With RS-DDH, we obtain for alpha-Ga2O3 in R-3c a calculated largest eigenvalue gap in the neighborhood of the Fermi level of 5.335 eV and a calculated occupied-unoccupied gap of 5.335 eV. In experiments on it, the band gap is 5.1 eV (α, corundum).
With r2SCAN0, we obtain for monoclinic N₅S₅Cl in C2/c a calculated largest eigenvalue gap in the neighborhood of the Fermi level of 2.985 eV and a calculated occupied-unoccupied gap of 2.985 eV.
Calculations on the Se_O defect (site 1 of 3) in titanite-type CaGe₂O₅ in C2/c (sublattice concentration 1/20) with r2SCAN (remark: doubtful: the cell isn't fully relaxed) yield a calculated largest eigenvalue gap in the neighborhood of the Fermi level of 2.391 eV and a calculated occupied-unoccupied gap of 2.391 eV.
Calculations on tetragonal potassium metaniobate with HSE06 yield a calculated largest eigenvalue gap in the neighborhood of the Fermi level of 2.953 eV and a calculated occupied-unoccupied gap of 2.953 eV.